First-principles data

H-terminated Ge(111) (one H per surface Ge atom), cell's unreacted Ge-H bonds (8, held in place) around the step Ge-H* + HfCl4 → Ge-HfCl3* + HCl, 1.2 nm² supercell | PBEsol Born charges (remark: not checked against measurements; the product may have lower forms; rough, from few k-points) | total integrated IR intensity of their stretching bands after the step (out-of-plane polarization) 101 km/mol
otherwise hydrogen-covered silicon (110) face, cell's unreacted Si-H bonds (9, held in place) around the step SiH3* → SiH* + H2(g) (at two bonded surface atoms (Si-SiH3 and Si-H)), 1.3 nm² supercell | PBEsol Born charges (remark: not checked against measurements; the product may have lower forms; rough, from few k-points) | total integrated IR intensity of their stretching bands after the step (out-of-plane polarization) 49 km/mol
α-cristobalite SiO2(101) with 4.9 single silanols per nm², cell's unreacted O-H bonds (2, held in place) around the step O-H* + Si(nPr)(OMe)3 → O-Si(nPr)(OMe)2* + MeOH, 1.6 nm² cell | PBEsol Born charges (remark: not checked against measurements; rough, from few k-points) | integrated molar absorption coefficient summed over their IR stretching bands (before the step, field normal to the surface) 12 km/mol